DFT results

PtCoO<sub>2</sub>(11-20)/Y<sub>2</sub>SiO<sub>5</sub>(10-1) junction
functional: r2SCAN+rVV10
remark: this method failed a lab check: work of separation
work of interfacial separation: 1.49 J/m^2

Ga<sub>2</sub>AsP(100) [zincblende (110)] covered by RbI(100)
functional: r2SCAN+rVV10 with HSE06 band edges
VBO (film relative to the substrate): -1.26 eV
CBO (film relative to the substrate): 1.58 eV

NiMnSb(111)/HfGeTe<sub>4</sub>(010) Schottky contact
functional: r2SCAN+rVV10 with HSE06 band edges
remark: this method failed a lab check: a barrier's change between two metals on one substrate
n-SBH: 0.279 eV
p-SBH: 0.373 eV

P4/mmm MnPt(001) on Fm-3m Ag(100)
functional: r2SCAN+rVV10
work of interfacial separation: 3.30 J/m^2
d<sub>min</sub> (film–substrate): 2.86 angstrom
contact potential difference Φ(film) − Φ(substrate): 0.853 eV

InS(100)/CaI<sub>2</sub>(0001) junction, lattice match 2
functional: r2SCAN+rVV10
work of interfacial separation: 0.0968 J/m^2
d<sub>min</sub> (film–substrate): 3.62 angstrom
dipole potential step across the interface: 0.0625 eV

P4/mmm TiAlN2(001) [rock salt (100)] on P-6m2 InSe(0001)
functional: r2SCAN+rVV10
remark: this method failed a lab check: work of separation
work of interfacial separation: 0.944 J/m^2

Fd-3m LaMg2(110) on I-42d CdSnAs2(110)
functional: r2SCAN+rVV10
remark: this method failed a lab check: work of separation
work of interfacial separation: 2.21 J/m^2

1L-MoTe<sub>2</sub> contacted by PdBi<sub>2</sub>
functional: r2SCAN+rVV10
work of adhesion W<sub>adh</sub> for rigid separation: 0.349 J/m^2
monolayer–substrate separation: 3.67 angstrom
contact work function: 3.83 eV
ΔE<sub>vac</sub> on adding the sheet: 0.238 eV

BaS(100)/FeGa<sub>3</sub>(001) junction
functional: r2SCAN+rVV10
work of interfacial separation: 0.961 J/m^2
d<sub>min</sub> (film–substrate): 2.45 angstrom
dipole potential step across the interface: -1.84 eV

CaH<sub>2</sub>(001)/hexagonal MoTe<sub>2</sub>(0001) junction
functional: r2SCAN+rVV10
work of interfacial separation: 0.432 J/m^2
d<sub>min</sub> (film–substrate): 3.12 angstrom
dipole potential step across the interface: -0.223 eV

MgWO<sub>4</sub>(110)/Rb<sub>2</sub>TeCl<sub>6</sub>(110) junction
functional: r2SCAN+rVV10
work of interfacial separation: 0.470 J/m^2
d<sub>min</sub> (film–substrate): 2.40 angstrom
dipole potential step across the interface: 1.11 eV

Co<sub>2</sub>FeSi(110)/Pd(110) junction
functional: r2SCAN+rVV10
work of interfacial separation: 4.39 J/m^2
d<sub>min</sub> (film–substrate): 2.39 angstrom
contact potential difference Φ(film) − Φ(substrate): 0.119 eV